{"compound": "rhombohedral BaSrCuZn", "space_group": "R3m", "method": "r2SCAN+rVV10", "11 component of the elastic stiffness tensor in Voigt notation [GPa]": 39.0, "12 component of the elastic stiffness tensor in Voigt notation [GPa]": 20.4, "13 component of the elastic stiffness tensor in Voigt notation [GPa]": 9.9, "33 component of the elastic stiffness tensor in Voigt notation [GPa]": 25.5, "44 component of the elastic stiffness tensor in Voigt notation [GPa]": 4.7, "14 component of the elastic stiffness tensor in Voigt notation [GPa]": 1.9}
{"compound": "monoclinic Ca₃Ga", "space_group": "P2₁/m", "method": "r2SCAN", "44 component of the elastic stiffness tensor in Voigt notation [GPa]": 20.3, "55 component of the elastic stiffness tensor in Voigt notation [GPa]": 13.3, "66 component of the elastic stiffness tensor in Voigt notation [GPa]": 11.0, "15 component of the elastic stiffness tensor in Voigt notation [GPa]": -1.6, "25 component of the elastic stiffness tensor in Voigt notation [GPa]": 6.3, "35 component of the elastic stiffness tensor in Voigt notation [GPa]": -7.0}
{"compound": "triclinic C₂₂H₂₀F₄I₂N₄O₂", "space_group": "P1̄", "method": "r2SCAN+rVV10", "44 component of the elastic stiffness tensor in Voigt notation [GPa]": 8.2, "55 component of the elastic stiffness tensor in Voigt notation [GPa]": 7.5, "66 component of the elastic stiffness tensor in Voigt notation [GPa]": 14.5, "14 component of the elastic stiffness tensor in Voigt notation [GPa]": -4.7, "15 component of the elastic stiffness tensor in Voigt notation [GPa]": -4.2, "16 component of the elastic stiffness tensor in Voigt notation [GPa]": 6.3}
{"compound": "orthorhombic RbAgMgSe₂", "space_group": "Cmme", "method": "r2SCAN+rVV10", "11 component of the elastic stiffness tensor in Voigt notation [GPa]": 45.3, "12 component of the elastic stiffness tensor in Voigt notation [GPa]": 9.9, "13 component of the elastic stiffness tensor in Voigt notation [GPa]": 16.3, "22 component of the elastic stiffness tensor in Voigt notation [GPa]": 43.4, "23 component of the elastic stiffness tensor in Voigt notation [GPa]": 17.1, "33 component of the elastic stiffness tensor in Voigt notation [GPa]": 35.2}
{"compound": "tetragonal LaAgAsF", "space_group": "P4/nmm", "method": "r2SCAN", "11 component of the elastic stiffness tensor in Voigt notation [GPa]": 170, "12 component of the elastic stiffness tensor in Voigt notation [GPa]": 60.5, "13 component of the elastic stiffness tensor in Voigt notation [GPa]": 67.4, "33 component of the elastic stiffness tensor in Voigt notation [GPa]": 112, "44 component of the elastic stiffness tensor in Voigt notation [GPa]": 50.5, "66 component of the elastic stiffness tensor in Voigt notation [GPa]": 49.8}
{"compound": "tetragonal Fr₂PbI₂Cl₂", "space_group": "I4/mmm", "method": "r2SCAN+rVV10", "11 component of the elastic stiffness tensor in Voigt notation [GPa]": 41.9, "12 component of the elastic stiffness tensor in Voigt notation [GPa]": 10.0, "13 component of the elastic stiffness tensor in Voigt notation [GPa]": 5.8, "33 component of the elastic stiffness tensor in Voigt notation [GPa]": 31.4, "44 component of the elastic stiffness tensor in Voigt notation [GPa]": 1.8, "66 component of the elastic stiffness tensor in Voigt notation [GPa]": 8.7}
{"compound": "monoclinic C₆H₁₂MnN₈O₂", "space_group": "C2/c", "method": "r2SCAN+rVV10", "11 component of the elastic stiffness tensor in Voigt notation [GPa]": 34.4, "12 component of the elastic stiffness tensor in Voigt notation [GPa]": 12.0, "13 component of the elastic stiffness tensor in Voigt notation [GPa]": 16.2, "22 component of the elastic stiffness tensor in Voigt notation [GPa]": 46.1, "23 component of the elastic stiffness tensor in Voigt notation [GPa]": 14.7, "33 component of the elastic stiffness tensor in Voigt notation [GPa]": 23.5}
{"compound": "monoclinic Hf₃CoSi₃", "space_group": "C2/m", "method": "r2SCAN", "44 component of the elastic stiffness tensor in Voigt notation [GPa]": 135, "55 component of the elastic stiffness tensor in Voigt notation [GPa]": 102, "66 component of the elastic stiffness tensor in Voigt notation [GPa]": 114, "15 component of the elastic stiffness tensor in Voigt notation [GPa]": -3.1, "25 component of the elastic stiffness tensor in Voigt notation [GPa]": 5.8, "35 component of the elastic stiffness tensor in Voigt notation [GPa]": 6.4}
{"compound": "orthorhombic Zr₂Ag₃In₃", "space_group": "Pmmm", "method": "r2SCAN", "44 component of the elastic stiffness tensor in Voigt notation [GPa]": 52.9, "55 component of the elastic stiffness tensor in Voigt notation [GPa]": 68.5, "66 component of the elastic stiffness tensor in Voigt notation [GPa]": 44.5}
{"compound": "AgGa2Al3", "space_group": "C2/m", "method": "r2SCAN", "46 component of the elastic stiffness tensor in Voigt notation [GPa]": 1.2}
{"compound": "tetragonal YRuPtGe₂", "space_group": "I4̄m2", "method": "r2SCAN", "11 component of the elastic stiffness tensor in Voigt notation [GPa]": 244, "12 component of the elastic stiffness tensor in Voigt notation [GPa]": 118, "13 component of the elastic stiffness tensor in Voigt notation [GPa]": 97.8, "33 component of the elastic stiffness tensor in Voigt notation [GPa]": 243, "44 component of the elastic stiffness tensor in Voigt notation [GPa]": 71.2, "66 component of the elastic stiffness tensor in Voigt notation [GPa]": 106}
{"compound": "Mn5Ti(PO4)6", "space_group": "P1", "method": "r2SCAN+U", "24 component of the elastic stiffness tensor in Voigt notation [GPa]": -1.5, "25 component of the elastic stiffness tensor in Voigt notation [GPa]": -9.4, "26 component of the elastic stiffness tensor in Voigt notation [GPa]": 1.4, "34 component of the elastic stiffness tensor in Voigt notation [GPa]": -1.5, "35 component of the elastic stiffness tensor in Voigt notation [GPa]": -8.4, "36 component of the elastic stiffness tensor in Voigt notation [GPa]": 1.3}
{"compound": "Pd6Sn2Ge", "space_group": "P-62m", "method": "r2SCAN", "11 component of the elastic stiffness tensor in Voigt notation [GPa]": 220, "12 component of the elastic stiffness tensor in Voigt notation [GPa]": 132, "13 component of the elastic stiffness tensor in Voigt notation [GPa]": 136, "33 component of the elastic stiffness tensor in Voigt notation [GPa]": 152, "44 component of the elastic stiffness tensor in Voigt notation [GPa]": 65.3}
{"compound": "cubic Ag₂Bi", "space_group": "Fd3̄m", "method": "r2SCAN", "11 component of the elastic stiffness tensor in Voigt notation [GPa]": 103, "12 component of the elastic stiffness tensor in Voigt notation [GPa]": 69.3, "44 component of the elastic stiffness tensor in Voigt notation [GPa]": 24.7}
{"compound": "monoclinic SnP₂O₇ (tin(IV) pyrophosphate)", "space_group": "P2₁/c", "method": "r2SCAN", "44 component of the elastic stiffness tensor in Voigt notation [GPa]": 59.4, "55 component of the elastic stiffness tensor in Voigt notation [GPa]": 58.1, "66 component of the elastic stiffness tensor in Voigt notation [GPa]": 29.7, "15 component of the elastic stiffness tensor in Voigt notation [GPa]": 2.0, "25 component of the elastic stiffness tensor in Voigt notation [GPa]": -9.9, "35 component of the elastic stiffness tensor in Voigt notation [GPa]": -13.8}
{"compound": "monoclinic VRh₄Pt₂", "space_group": "C2/m", "method": "r2SCAN", "11 component of the elastic stiffness tensor in Voigt notation [GPa]": 451, "12 component of the elastic stiffness tensor in Voigt notation [GPa]": 211, "13 component of the elastic stiffness tensor in Voigt notation [GPa]": 162, "22 component of the elastic stiffness tensor in Voigt notation [GPa]": 406, "23 component of the elastic stiffness tensor in Voigt notation [GPa]": 212, "33 component of the elastic stiffness tensor in Voigt notation [GPa]": 451}
{"compound": "AgIrF5", "space_group": "C2/c", "method": "r2SCAN", "44 component of the elastic stiffness tensor in Voigt notation [GPa]": -0.2, "55 component of the elastic stiffness tensor in Voigt notation [GPa]": 16.7, "66 component of the elastic stiffness tensor in Voigt notation [GPa]": 2.6, "15 component of the elastic stiffness tensor in Voigt notation [GPa]": -0.1, "25 component of the elastic stiffness tensor in Voigt notation [GPa]": 10.7, "35 component of the elastic stiffness tensor in Voigt notation [GPa]": -10.4}
{"compound": "triclinic NiTe₄O₁₂", "space_group": "P1", "method": "r2SCAN+U", "24 component of the elastic stiffness tensor in Voigt notation [GPa]": 9.9, "25 component of the elastic stiffness tensor in Voigt notation [GPa]": 6.0, "26 component of the elastic stiffness tensor in Voigt notation [GPa]": -20.2, "34 component of the elastic stiffness tensor in Voigt notation [GPa]": 19.2, "35 component of the elastic stiffness tensor in Voigt notation [GPa]": -17.6, "36 component of the elastic stiffness tensor in Voigt notation [GPa]": 5.5}
{"compound": "orthorhombic Ba₂MnAs₂", "space_group": "Ibam", "method": "r2SCAN+rVV10", "11 component of the elastic stiffness tensor in Voigt notation [GPa]": 68.6, "12 component of the elastic stiffness tensor in Voigt notation [GPa]": 31.4, "13 component of the elastic stiffness tensor in Voigt notation [GPa]": 26.8, "22 component of the elastic stiffness tensor in Voigt notation [GPa]": 80.2, "23 component of the elastic stiffness tensor in Voigt notation [GPa]": 18.0, "33 component of the elastic stiffness tensor in Voigt notation [GPa]": 84.1}
{"compound": "hexagonal SrZn₂", "space_group": "P6₃/mmc", "method": "r2SCAN", "11 component of the elastic stiffness tensor in Voigt notation [GPa]": 63.6, "12 component of the elastic stiffness tensor in Voigt notation [GPa]": 24.4, "13 component of the elastic stiffness tensor in Voigt notation [GPa]": 23.9, "33 component of the elastic stiffness tensor in Voigt notation [GPa]": 106, "44 component of the elastic stiffness tensor in Voigt notation [GPa]": 22.1}
{"compound": "CaAu2(SO4)4", "space_group": "C2/m", "method": "r2SCAN", "44 component of the elastic stiffness tensor in Voigt notation [GPa]": 16.9, "55 component of the elastic stiffness tensor in Voigt notation [GPa]": 12.2, "66 component of the elastic stiffness tensor in Voigt notation [GPa]": 11.2, "15 component of the elastic stiffness tensor in Voigt notation [GPa]": 8.0, "25 component of the elastic stiffness tensor in Voigt notation [GPa]": 5.2, "35 component of the elastic stiffness tensor in Voigt notation [GPa]": 7.3}
{"compound": "CdCl2-type cadmium bromide", "method": "r2SCAN+rVV10", "11 component of the elastic stiffness tensor in Voigt notation [GPa]": 52.9, "12 component of the elastic stiffness tensor in Voigt notation [GPa]": 19.9, "13 component of the elastic stiffness tensor in Voigt notation [GPa]": 10.5, "33 component of the elastic stiffness tensor in Voigt notation [GPa]": 24.3, "44 component of the elastic stiffness tensor in Voigt notation [GPa]": 6.5, "14 component of the elastic stiffness tensor in Voigt notation [GPa]": -1.7}
{"compound": "La2ZnCrO6", "space_group": "P-1", "method": "r2SCAN+U", "11 component of the elastic stiffness tensor in Voigt notation [GPa]": 235, "12 component of the elastic stiffness tensor in Voigt notation [GPa]": 134, "13 component of the elastic stiffness tensor in Voigt notation [GPa]": 135, "22 component of the elastic stiffness tensor in Voigt notation [GPa]": 233, "23 component of the elastic stiffness tensor in Voigt notation [GPa]": 133, "33 component of the elastic stiffness tensor in Voigt notation [GPa]": 273}
{"compound": "monoclinic CuPdSe", "space_group": "C2/m", "method": "r2SCAN", "46 component of the elastic stiffness tensor in Voigt notation [GPa]": -5.4}